trigonal TaW2MoS8 [P3m1] / GFN1-xTB (tight binding) / lowest optical phonon at the zone centre (negative if imaginary): 11.86 cm⁻¹
KLaZr2Se6 [P4/mmm] / PET-OMat-S (machine-learned potential) / lowest optical phonon at the zone centre (negative if imaginary): -77.37 cm⁻¹
K2PdF6 [Fm-3m] / DFT (r2SCAN) / lowest optical phonon at the zone centre (negative if imaginary): 46.84 cm⁻¹
gamma-indium(II) selenide [R3m], -0.5% (0001) biaxial strain / PBE+D3(BJ) / lowest optical phonon at the zone centre (negative if imaginary): 38.92 cm⁻¹
YScSi2O7 [C2], +2% uniaxial strain along [100] / DFT (PBEsol) / lowest optical phonon at the zone centre (negative if imaginary): 117.8 cm⁻¹ / mean electronic relative permittivity: 3.471 / long-wavelength refractive index (mean over directions): 1.863
orthorhombic Ca2BiNbO6 [Pmm2] / SevenNet-l3i5 (machine-learned potential) / lowest optical phonon at the zone centre (negative if imaginary): -123.9 cm⁻¹
ordered Cd0.5Zn0.5Cl2, 2D form, +2% in-plane biaxial strain / DFT (PBE) / lowest optical phonon at the zone centre (negative if imaginary): 53.33 cm⁻¹
tetragonal TiCuAl2 [P4/mmm] / EAM (force field) (remark: doubtful: it relaxed to a cell whose proportions differ from the given one's by over 8%) / lowest optical phonon at the zone centre (negative if imaginary): 138.4 cm⁻¹
rhombohedral ordered AlP0.5As0.5 [R3m] / PET-OMat-S (machine-learned potential) / lowest optical phonon at the zone centre (negative if imaginary): 86.37 cm⁻¹
Cu2ClBr [Amm2] / GFN1-xTB (tight binding) (remark: doubtful: it relaxed to a cell whose proportions differ from the given one's by over 8%) / lowest optical phonon at the zone centre (negative if imaginary): 46.25 cm⁻¹
CdCl2-type nickelous chloride, -3% (0001) biaxial strain / PBE+D3(BJ) / lowest optical phonon at the zone centre (negative if imaginary): 171.9 cm⁻¹
demicheleite-(Cl) (BiSCl) [Pnma], +3% biaxial strain in the (001) plane, other dimensions held / PBE+D3(BJ) / lowest optical phonon at the zone centre (negative if imaginary): 15.52 cm⁻¹ / mean electronic relative permittivity: 7.054 / long-wavelength refractive index (mean over directions): 2.656
rhombohedral AuCu3OS [R3m] / PBE+U+D3 (remark: doubtful: it relaxed to a cell whose proportions differ from the given one's by over 8%) / lowest optical phonon at the zone centre (negative if imaginary): 27.35 cm⁻¹
orthorhombic ordered Sn0.5Si0.5O2 [Cmmm], -1.5% equibiaxial strain in (001), other strain components zero / DFT (PBEsol) / lowest optical phonon at the zone centre (negative if imaginary): 111.2 cm⁻¹
rhombohedral MoSTe [R3m], under 1 GPa / PBE+D3(BJ) / lowest optical phonon at the zone centre (negative if imaginary): 162.4 cm⁻¹
cubic anhydrous beryllium sulfate [F-43m] / DFT (r2SCAN) / lowest optical phonon at the zone centre (negative if imaginary): -144.3 cm⁻¹
WMo [Cmmm], +1.6% uniaxial strain along [001] / PET-OMat-S (machine-learned potential) / lowest optical phonon at the zone centre (negative if imaginary): 131.6 cm⁻¹
tetragonal Fe4PtNi3 [I4/mmm] / PET-OMat-S (machine-learned potential) / lowest optical phonon at the zone centre (negative if imaginary): 109.8 cm⁻¹
trigonal ordered Sn0.5Ge0.5Se2 [P-3m1] / PBE+D3(BJ) / lowest optical phonon at the zone centre (negative if imaginary): 32.31 cm⁻¹
monoclinic VSn3O8 [P2] / PET-OMat-S (machine-learned potential) / lowest optical phonon at the zone centre (negative if imaginary): -206.1 cm⁻¹
tetragonal lead(II) titanate [P4mm] / DFT (PBEsol) / lowest optical phonon at the zone centre (negative if imaginary): 89.34 cm⁻¹ / mean electronic relative permittivity: 7.189 / long-wavelength refractive index (mean over directions): 2.681 / birefringence (extraordinary less ordinary index): -0.109; vs observed: electronic permittivity = 7 (300 K), refractive index = 2.6977 (at 589 nm)
orthorhombic ordered W0.5Mo0.5Se2 [Pmmn] / MACE-MPA-0+D3(BJ) (machine-learned potential) / lowest optical phonon at the zone centre (negative if imaginary): 21.72 cm⁻¹
rhombohedral Ag2HN [R3m] / PET-MAD-S 1.6 (machine-learned potential) / lowest optical phonon at the zone centre (negative if imaginary): -319.7 cm⁻¹
WTeSe, 2D form / MACE-MPA-0 (machine-learned potential) / lowest optical phonon at the zone centre (negative if imaginary): 132.3 cm⁻¹
CsCl-type rubidium chloride, +3.6% [110] uniaxial strain, lateral dimensions fixed / SevenNet-l3i5 (machine-learned potential) / lowest optical phonon at the zone centre (negative if imaginary): 63.07 cm⁻¹
Sr2SnTiO6 [Fm-3m] / DFT (PBEsol) / lowest optical phonon at the zone centre (negative if imaginary): -138.3 cm⁻¹ / mean electronic relative permittivity: 4.931 / long-wavelength refractive index (mean over directions): 2.221 / birefringence (extraordinary less ordinary index): 0.000
rhombohedral copper antimony diselenide [R-3m] / SevenNet-0 (machine-learned potential) / lowest optical phonon at the zone centre (negative if imaginary): -74.01 cm⁻¹
rhombohedral ordered ZnSe0.5Te0.5 [R3m] / RPBE / lowest optical phonon at the zone centre (negative if imaginary): 46.36 cm⁻¹
gallium monoarsenide, 2D form / PET-OMAD-S (machine-learned potential) / lowest optical phonon at the zone centre (negative if imaginary): -82.43 cm⁻¹
orthorhombic TiW2TaSi4 [Pmm2] / SevenNet-l3i5 (machine-learned potential) / lowest optical phonon at the zone centre (negative if imaginary): 66.34 cm⁻¹
tetragonal Sr2SnZrO6 [I4/m] / MACE-MPA-0 (machine-learned potential) / lowest optical phonon at the zone centre (negative if imaginary): -80.52 cm⁻¹
trigonal Hf2TaC3 [P-3m1] / PET-OMAD-S (machine-learned potential) / lowest optical phonon at the zone centre (negative if imaginary): 112.4 cm⁻¹